Computed values

an optimally tuned hybrid (PBE-based) gives ZrMgLi2O4 (space group No. 119) a SR exact-exchange weight from optimal tuning of 29.5 % and a position variance ⟨r²⟩ − ⟨r⟩² of the tuning Wannier function of 1.01 Å².